Calculated properties

Crystal & Functional & Remark & Result \\
\hline
amorphous Ge40Te37S23 & r²SCAN+rVV10 & a learned potential made the glass & harmonic phonon specific heat at 100 K 0.206 J/(g K); harmonic phonon specific heat at 150 K 0.244 J/(g K); harmonic phonon specific heat at 200 K 0.264 J/(g K); harmonic phonon specific heat at 250 K 0.275 J/(g K); harmonic phonon specific heat at 300 K 0.281 J/(g K); harmonic phonon specific heat at 400 K 0.288 J/(g K) \\
amorphous Si95Ba5 oxide & r²SCAN+rVV10 & a learned potential made the glass & harmonic phonon specific heat at 100 K 0.246 J/(g K); harmonic phonon specific heat at 150 K 0.384 J/(g K); harmonic phonon specific heat at 200 K 0.499 J/(g K); harmonic phonon specific heat at 250 K 0.597 J/(g K); harmonic phonon specific heat at 300 K 0.679 J/(g K); harmonic phonon specific heat at 400 K 0.806 J/(g K) \\
amorphous Bi59Nb41 oxide & r²SCAN+rVV10 & a learned potential made the glass & harmonic phonon specific heat at 100 K 0.150 J/(g K); harmonic phonon specific heat at 150 K 0.207 J/(g K); harmonic phonon specific heat at 200 K 0.249 J/(g K); harmonic phonon specific heat at 250 K 0.279 J/(g K); harmonic phonon specific heat at 300 K 0.301 J/(g K); harmonic phonon specific heat at 400 K 0.329 J/(g K) \\
a-GeSiTe (atomic ratio Ge:Si:Te = 13:32:55) & r²SCAN+rVV10 & a learned potential made the glass & harmonic phonon specific heat at 100 K 0.181 J/(g K); harmonic phonon specific heat at 150 K 0.217 J/(g K); harmonic phonon specific heat at 200 K 0.238 J/(g K); harmonic phonon specific heat at 250 K 0.251 J/(g K); harmonic phonon specific heat at 300 K 0.259 J/(g K); harmonic phonon specific heat at 400 K 0.268 J/(g K) \\
a-Hf–Zr–La–Al–O–N (15.5 at.% Hf, 10.7 at.% Zr, 10.3 at.% La, 3.2 at.% Al, 34.9 at.% O and 25.3 at.% N) & r²SCAN+rVV10 & a learned potential made the glass & harmonic phonon specific heat at 500 K 0.363 J/(g K); harmonic phonon specific heat at 600 K 0.374 J/(g K) \\
a-Ta–W–Ge–O (15.9 at.% Ta, 7.1 at.% W, 5.4 at.% Ge and 71.7 at.% O) & r²SCAN+rVV10 & a learned potential made the glass & harmonic phonon specific heat at 100 K 0.139 J/(g K); harmonic phonon specific heat at 150 K 0.202 J/(g K); harmonic phonon specific heat at 200 K 0.251 J/(g K); harmonic phonon specific heat at 250 K 0.288 J/(g K); harmonic phonon specific heat at 300 K 0.317 J/(g K); harmonic phonon specific heat at 400 K 0.355 J/(g K) \\
amorphous Ge21P9Se70 & r²SCAN+rVV10 & a learned potential made the glass & harmonic phonon specific heat at 500 K 0.331 J/(g K); harmonic phonon specific heat at 600 K 0.334 J/(g K) \\
amorphous Hf31Zr29La21Nb19 oxide & r²SCAN+rVV10 & a learned potential made the glass & harmonic phonon specific heat at 100 K 0.155 J/(g K); harmonic phonon specific heat at 150 K 0.230 J/(g K); harmonic phonon specific heat at 200 K 0.286 J/(g K); harmonic phonon specific heat at 250 K 0.328 J/(g K); harmonic phonon specific heat at 300 K 0.358 J/(g K); harmonic phonon specific heat at 400 K 0.396 J/(g K) \\
a-Hf–Al–O–N (36.8 at.% Hf, 1.9 at.% Al, 30.6 at.% O and 30.6 at.% N) & r²SCAN+rVV10 & a learned potential made the glass & harmonic phonon specific heat at 500 K 0.294 J/(g K); harmonic phonon specific heat at 600 K 0.304 J/(g K) \\
a-Hf–La–Zr–O–N (15.3 at.% Hf, 13.8 at.% La, 9.2 at.% Zr, 46.3 at.% O and 15.4 at.% N) & r²SCAN+rVV10 & a learned potential made the glass & harmonic phonon specific heat at 100 K 0.141 J/(g K); harmonic phonon specific heat at 150 K 0.204 J/(g K); harmonic phonon specific heat at 200 K 0.250 J/(g K); harmonic phonon specific heat at 250 K 0.283 J/(g K); harmonic phonon specific heat at 300 K 0.307 J/(g K); harmonic phonon specific heat at 400 K 0.337 J/(g K) \\
FeHfB metallic glass (atomic ratio Fe:Hf:B = 67:5:28) & DFT (r2SCAN) & a learned potential made the glass & harmonic phonon specific heat at 500 K 0.470 J/(g K); harmonic phonon specific heat at 600 K 0.480 J/(g K) \\
amorphous Pb50Zr50 oxide & r²SCAN+rVV10 & a learned potential made the glass & harmonic phonon specific heat at 500 K 0.332 J/(g K); harmonic phonon specific heat at 600 K 0.340 J/(g K) \\
TiMoWSi metallic glass (atomic ratio Ti:Mo:W:Si = 58:24:6:12) & DFT (r2SCAN) & a learned potential made the glass & harmonic phonon specific heat at 100 K 0.211 J/(g K); harmonic phonon specific heat at 150 K 0.281 J/(g K); harmonic phonon specific heat at 200 K 0.318 J/(g K); harmonic phonon specific heat at 250 K 0.339 J/(g K); harmonic phonon specific heat at 300 K 0.351 J/(g K); harmonic phonon specific heat at 400 K 0.364 J/(g K) \\
a-AsTeSe (atomic ratio As:Te:Se = 5:50:45) & r²SCAN+rVV10 & a learned potential made the glass & harmonic phonon specific heat at 100 K 0.193 J/(g K); harmonic phonon specific heat at 150 K 0.216 J/(g K); harmonic phonon specific heat at 200 K 0.226 J/(g K); harmonic phonon specific heat at 250 K 0.232 J/(g K); harmonic phonon specific heat at 300 K 0.235 J/(g K); harmonic phonon specific heat at 400 K 0.238 J/(g K) \\
amorphous Sn64Mg29Ga7 oxide & r²SCAN+rVV10 & a learned potential made the glass & harmonic phonon specific heat at 500 K 0.517 J/(g K); harmonic phonon specific heat at 600 K 0.535 J/(g K) \\
FeSiB metallic glass (atomic ratio Fe:Si:B = 80:6:14) & DFT (r2SCAN) & a learned potential made the glass & harmonic phonon specific heat at 100 K 0.236 J/(g K); harmonic phonon specific heat at 150 K 0.336 J/(g K); harmonic phonon specific heat at 200 K 0.395 J/(g K); harmonic phonon specific heat at 250 K 0.431 J/(g K); harmonic phonon specific heat at 300 K 0.454 J/(g K); harmonic phonon specific heat at 400 K 0.480 J/(g K) \\
a-Al–Ba–O (33 at.% Al, 8.8 at.% Ba and 58.2 at.% O) & r²SCAN+rVV10 & a learned potential made the glass & harmonic phonon specific heat at 500 K 0.699 J/(g K); harmonic phonon specific heat at 600 K 0.732 J/(g K) \\
amorphous Si64Ca23Zr13 oxynitride with 44% N & r²SCAN+rVV10 & a learned potential made the glass & harmonic phonon specific heat at 500 K 0.818 J/(g K); harmonic phonon specific heat at 600 K 0.864 J/(g K) \\
amorphous Fe68Co22B10 & DFT (r2SCAN) & a learned potential made the glass; some cells are partly ordered & harmonic phonon specific heat at 500 K 0.459 J/(g K); harmonic phonon specific heat at 600 K 0.465 J/(g K) \\
a-SiB₀.₃₁₄C₁.₃₁₄N₀.₂₂₉ (2.866 g/cc) & r²SCAN+rVV10 & a learned potential made the glass & harmonic phonon specific heat at 100 K 0.148 J/(g K); harmonic phonon specific heat at 150 K 0.314 J/(g K); harmonic phonon specific heat at 200 K 0.480 J/(g K); harmonic phonon specific heat at 250 K 0.630 J/(g K); harmonic phonon specific heat at 300 K 0.757 J/(g K); harmonic phonon specific heat at 400 K 0.949 J/(g K) \\
amorphous Ge48Se40Te12 & r²SCAN+rVV10 & a learned potential made the glass & harmonic phonon specific heat at 500 K 0.300 J/(g K); harmonic phonon specific heat at 600 K 0.302 J/(g K) \\
a-Zr–Al–Hf–O (20.1 at.% Zr, 11.6 at.% Al, 3.5 at.% Hf and 64.7 at.% O) & r²SCAN+rVV10 & a learned potential made the glass & harmonic phonon specific heat at 500 K 0.574 J/(g K); harmonic phonon specific heat at 600 K 0.596 J/(g K) \\
a-Ta–Si–O (22 at.% Ta, 7.7 at.% Si and 70.3 at.% O) & r²SCAN+rVV10 & a learned potential made the glass & harmonic phonon specific heat at 500 K 0.401 J/(g K); harmonic phonon specific heat at 600 K 0.419 J/(g K) \\
a-Zr–O–N (38.5 at.% Zr, 30.8 at.% O and 30.8 at.% N) & r²SCAN+rVV10 & a learned potential made the glass & harmonic phonon specific heat at 500 K 0.503 J/(g K); harmonic phonon specific heat at 600 K 0.520 J/(g K) \\
a-B–Mg–Si–O (23.7 at.% B, 12.9 at.% Mg, 5 at.% Si and 58.4 at.% O) & r²SCAN+rVV10 & a learned potential made the glass & harmonic phonon specific heat at 500 K 1.15 J/(g K); harmonic phonon specific heat at 600 K 1.24 J/(g K) \\
FeNbB metallic glass (atomic ratio Fe:Nb:B = 82:5:13) & DFT (r2SCAN) & a learned potential made the glass; some cells are partly ordered & harmonic phonon specific heat at 100 K 0.232 J/(g K); harmonic phonon specific heat at 150 K 0.323 J/(g K); harmonic phonon specific heat at 200 K 0.375 J/(g K); harmonic phonon specific heat at 250 K 0.406 J/(g K); harmonic phonon specific heat at 300 K 0.426 J/(g K); harmonic phonon specific heat at 400 K 0.448 J/(g K) \\
a-GeTe (atomic ratio Ge:Te = 45:55) & r²SCAN+rVV10 & a learned potential made the glass & harmonic phonon specific heat at 500 K 0.240 J/(g K); harmonic phonon specific heat at 600 K 0.241 J/(g K) \\
a-Hf–Sc–O–N (26 at.% Hf, 11.7 at.% Sc, 48 at.% O and 14.3 at.% N) & r²SCAN+rVV10 & a learned potential made the glass & harmonic phonon specific heat at 100 K 0.127 J/(g K); harmonic phonon specific heat at 150 K 0.191 J/(g K); harmonic phonon specific heat at 200 K 0.242 J/(g K); harmonic phonon specific heat at 250 K 0.281 J/(g K); harmonic phonon specific heat at 300 K 0.308 J/(g K); harmonic phonon specific heat at 400 K 0.344 J/(g K) \\
CoP metallic glass (atomic ratio Co:P = 79:21) & DFT (r2SCAN) & a learned potential made the glass & harmonic phonon specific heat at 100 K 0.237 J/(g K); harmonic phonon specific heat at 150 K 0.327 J/(g K); harmonic phonon specific heat at 200 K 0.377 J/(g K); harmonic phonon specific heat at 250 K 0.406 J/(g K); harmonic phonon specific heat at 300 K 0.423 J/(g K); harmonic phonon specific heat at 400 K 0.442 J/(g K) \\
a-Hf–Si–Zr–O–N (17.3 at.% Hf, 11.4 at.% Si, 8.1 at.% Zr, 42.3 at.% O and 20.9 at.% N) & r²SCAN+rVV10 & a learned potential made the glass & harmonic phonon specific heat at 500 K 0.418 J/(g K); harmonic phonon specific heat at 600 K 0.436 J/(g K) \\
a-GeSbSe (atomic ratio Ge:Sb:Se = 25:35:40) & r²SCAN+rVV10 & a learned potential made the glass & harmonic phonon specific heat at 100 K 0.199 J/(g K); harmonic phonon specific heat at 150 K 0.232 J/(g K); harmonic phonon specific heat at 200 K 0.247 J/(g K); harmonic phonon specific heat at 250 K 0.255 J/(g K); harmonic phonon specific heat at 300 K 0.259 J/(g K); harmonic phonon specific heat at 400 K 0.264 J/(g K) \\
a-GeTeSe (atomic ratio Ge:Te:Se = 50:23:27) & r²SCAN+rVV10 & a learned potential made the glass & harmonic phonon specific heat at 500 K 0.283 J/(g K); harmonic phonon specific heat at 600 K 0.284 J/(g K) \\